Calculated properties

| formula | case | theory | remark | ²H QCC (C_Q) [MHz] | asymmetry parameter η of the electric field gradient tensor |
|---|---|---|---|---|---|
| a-InGaZnO₄ obtained at a quenching rate of 270 K ps⁻¹ | H atom (of a hydroxyl; nearest O at 0.963 and 2.88 Å; its O has In at 2.15 Å (which has 6 O), In at 2.23 Å (5 O)) at interstitial H (charge -1; as a hydroxyl; nearest metals In at 2.7 Å, In at 2.8 Å, Ga at 3.2 Å, In at 3.5 Å and Zn at 3.5 Å) | r2SCAN | such values missed their lab check, which had only other elements; a learned potential made the glass; it may ionize in a larger cell; metals trap two of the electrons, and in HSE06 such forms are almost never as stable as charge +1 | 0.318 | 0.03 |
| amorphous oxide with a metal composition of In:Ga:Zn = 1:2:1 | H atom (of a hydroxyl; nearest O at 0.978 and 1.85 Å; its O has Zn at 1.94 Å (which has 4 O), Ga at 1.96 Å (5 O), Zn at 2.23 Å (5 O)) at interstitial H (charge +1; as a hydroxyl; nearest metals Ga at 2.3 Å, Zn at 2.4 Å, Ga at 2.5 Å, Zn at 2.7 Å and Ga at 2.9 Å) | HSE06 on r²SCAN geometries | such values missed their lab check, which had only other elements; a learned potential made the glass | 0.258 | 0.06 |